DFT results

Hg-doped GaAs (F-43m, 6.25% of Ga sites substituted, 1.4×10²¹ cm⁻³), periodically doped with neutral impurities, r2SCAN cell parameters from before doping, excluding SOC by r²SCAN (remark: not checked against measurements) => spectral weight kept by the unfolded band (at the Fermi surface) 69 %, share of the band on Hg (at the Fermi surface) 8.2 %, share of the band on the replaced atom before doping (at the Fermi surface) 1.8 %
H_O-doped α-Ga₂O₃ (R-3c) at 2.08% O-site occupancy (1.3×10^21 cm^-3), periodically doped with neutral impurities, r2SCAN cell parameters from before doping, excluding SOC by TASK on r2SCAN geometries (remark: not checked against measurements) => spectral weight kept by the unfolded band (at the Fermi surface) 52 %, share of the band on H (at the Fermi surface) 0.8 %, share of the band on the replaced atom before doping (at the Fermi surface) 1.0 %
CdTe:Sb (F-43m, N_Sb = 9.0×10²⁰ cm⁻³, 6.25% of Te sites), periodic dopant array, charge state q = 0, cell fixed to the undoped r2SCAN+rVV10 lattice, no SOC by r²SCAN (remark: not checked against measurements) => spectral weight kept by the unfolded band (at the Fermi surface) 64 %, share of the band on Sb (at the Fermi surface) 22 %, share of the band on the replaced atom before doping (at the Fermi surface) 5.2 %
Si-doped AlAs (F-43m, 6.25% of As sites substituted, 1.4×10²¹ cm⁻³), periodically doped with neutral impurities, r2SCAN cell parameters from before doping, excluding SOC by TASK on r2SCAN geometries (remark: not checked against measurements) => spectral weight kept by the unfolded band (at the Fermi surface) 63 %, share of the band on Si (at the Fermi surface) 16 %, share of the band on the replaced atom before doping (at the Fermi surface) 5.2 %
Si3Ge (P-4m2) with Tl on 4.17% of the Si sites (1.5×10²¹ cm⁻³), ordered alloy, periodic array of neutral dopants, site beside 2 Si and 2 Ge, at the undoped r2SCAN lattice, site symmetry mm2, no spin-orbit coupling by LAK on r2SCAN geometries (remark: not checked against measurements; another form is close in energy, and other methods may prefer it; the band is ill-defined at some k-points) => spectral weight kept by the unfolded band (at the Fermi surface) 58 %, share of the band on Tl (at the Fermi surface) 13 %, share of the band on the replaced atom before doping (at the Fermi surface) 2.8 %
InGaZnO4 (R3m) with Tl on 6.25% of the Zn sites (7.7×10²⁰ cm⁻³), crystal with Ga and Zn in separate layers, periodic array of neutral dopants, at the undoped r2SCAN lattice, no spin-orbit coupling by LAK on r2SCAN geometries (remark: not checked against measurements) => spectral weight kept by the unfolded band (at the Fermi surface) 53 %, share of the band on Tl (at the Fermi surface) 22 %, share of the band on the replaced atom before doping (at the Fermi surface) 0.5 %
cubic BN (F-43m) with a 6.25% Mg fraction on the B sublattice (5.3×10²¹ cm⁻³), periodically doped with neutral impurities, r2SCAN cell parameters from before doping, excluding SOC by HSE06 on r2SCAN geometries (remark: not checked against measurements; the band is ill-defined at some k-points) => spectral weight kept by the unfolded band (at the Fermi surface) 51 %, share of the band on Mg (at the Fermi surface) 4.0 %, share of the band on the replaced atom before doping (at the Fermi surface) 1.1 %
2H-stacked MoSe₂ (P63/mmc) in which antimony substitutes for 2.08% of the selenium atoms (impurity density 6.7×10²⁰ cm⁻³), non-SOC calculation, bulk layered phase, ordered array of charge-neutral dopants, undoped lattice constants from r2SCAN+rVV10 by r2SCAN on r2SCAN+rVV10 geometries (remark: not checked against measurements) => spectral weight kept by the unfolded band (at the Fermi surface) 70 %, share of the band on Sb (at the Fermi surface) 7.5 %, share of the band on the replaced atom before doping (at the Fermi surface) 0.5 %